Computed values

With DFT (r2SCAN), we obtain for Al migration by the interstitial mechanism in MoN [Pnma] (axes b < c < a) a net atomic charge of Al from Bader analysis, lowest-energy state of 2.39 e, a local magnetic moment on Al in the most stable configuration of 0.0 μ_B, a relaxation volume in the lowest-energy state of 14.9 Å3 and a minimum Al-N distance in the ground state of 1.79 Å.
Calculations on tetragonal (P42/nmc) HfO2 with Si on 18.8% of the cation sites (stress-free, one quasi-random Hf26Si6O64 cell) with DFT (LDA) (remark: the same calculation in r2SCAN+rVV10 missed its lab check; the tetragonal cell is distorted, and is tetragonal only on average) yield an average clamped static dielectric constant of 25.9, an ε_min^S (static, smallest principal value) of 19.2, an intermediate principal static dielectric constant at constant strain of 23.5 and a largest principal static relative permittivity ε^S of 35.2.
With LAK on r2SCAN geometries, we obtain for a Ga atom (bonded to 5 O; 3.81 Å from the defect) at interstitial H (charge -1; as H on metal; nearest metals Ga at 1.6 Å, Ga at 2.4 Å, Ga at 2.9 Å, Ga at 3.0 Å and Zn at 3.1 Å) in amorphous GaZnO_x (Ga/Zn = 5/1) (remark: such values missed their lab check; a learned potential made the glass; usually not the lowest form at this charge) a ⁷¹Ga NMR quadrupolar coupling parameter C_Q of 25.8 MHz.
Calculations on In segregant at the coincidence interface between Cu(111) and β-Si3N4(0001) (most favorable segregation site, 1 solute per 0.50 nm², supercell with 9:1 surface cells, rotation angle 0°, in-plane strains in Si3N4 of -0.3% and -0.3%) with DFT (r2SCAN) (remark: an idealized interface, with no sites tried inside the Si3N4) yield a distance from the In solute to the nearest Cu atom of 2.55 Å, a distance from the In solute to the nearest N atom of 3.29 Å, a distance from the In solute to the nearest Si atom of 3.44 Å, a net Bader charge of the In solute of 0.48 e, a μ_Hirshfeld(In solute) of 0.00 μ_B and an In solute Voronoi volume of 14.9 Å3.